formula  system  theory  remark  E<sub>a</sub> from the adsorbed state [eV]
bare (100) face of TiN  reaction MoO2Cl2 → MoO2Cl2* (between the inhibitors) at a full inhibitor layer of butanoic acid (bound by nPrCOOH → C4H7O2* + ½ H2; 5.6 per nm²), less one molecule per cell,, surface cell area 1.78 nm²  optB88-vdW//r²SCAN+rVV10  not checked against measurements; the adsorbed precursor is ionized, so this holds only at about one per cell; the top may be a constrained point on the way into the layer  0.17